Computed values

Compound & Symmetry & Case & Theory & Remark & Result \\
\hline
FeB-type HfSi & - & - & HSE06 with spin–orbit coupling & - & intrinsic σ/τ along c at room temperature 87 ×10¹⁸ per Ω m s; intrinsic σ/τ along c at 600 K 96 ×10¹⁸ per Ω m s; intrinsic σ/τ along c at 900 K 110 ×10¹⁸ per Ω m s \\
chalcopyrite MgSiN2 & I-42d & - & DFT-r2SCAN & - & averaged LO-phonon energy ELO 103 meV \\
monoclinic AgF₅Fe & C2/c, monoclinic & - & r²SCAN+U and HSE06 & - & highest longitudinal-optic (LO) polar mode frequency 667 1/cm \\
triclinic BaBiO₆SbSr & P-1, triclinic & - & DFT-HSE06 & - & high-frequency dielectric constant 4.53; index of refraction 2.13; refractive index anisotropy (Δn) 0.026; normal-incidence reflectance below the band gap 0.130; electronic polarizability 19.7 Å³ per formula unit \\
BaPr2MnS5 & I4/mcm & at 300 K & DFT-r2SCAN & - & wavenumber below which vibrational modes carry 50% of the heat current 40 1/cm; wavenumber below which vibrational modes carry 90% of the heat current 143 1/cm \\
orthorhombic BaFeN₂ & Cmce, orthorhombic & - & DFT-r2SCAN & - & formation energy from the elements -0.58 eV per atom \\
monoclinic ordered Zr₀.₅Ti₀.₅Se₂ & P2/m, monoclinic & n-type conduction & r²SCAN with spin–orbit coupling & The undoped crystal's own electrons and holes change the coefficient by 10 μV/K or more up to 10²⁰ per cm³ at 300 K, up to 10²⁰ at 600 K and up to 10²¹ at 900 K, and the second set's often at heavier doping and lower temperature too. Those values, of which some even have their sign reversed, hang on the overlap, and on giving electrons and holes the same relaxation time. r2SCAN can close a real gap. HSE06 gives these bands a gap of 0.23 eV & maximum power factor divided by relaxation time at room temperature 18 ×10¹⁰ W/(m K² s); maximum power factor divided by relaxation time at 600 K 47 ×10¹⁰ W/(m K² s); maximum power factor divided by relaxation time at 900 K 56 ×10¹⁰ W/(m K² s) \\
rhombohedral As₄CdGa₄Se & R3m, rhombohedral & - & DFT-r2SCAN & - & E above hull 24 meV atom⁻¹; cohesive energy Ec 3.14 eV per atom; ρ_calc 5.37 g/cm3 \\